Calculations on InAl3N3As [Cm, #8] with HSE06 yield a calculated band gap of 0.00 eV.

With MACE-MPA-0 (machine-learned potential), we obtain for Y6IrO12 [R-3, #148] (+3% [0001] uniaxial strain) a volume of 14.1 Å³/atom.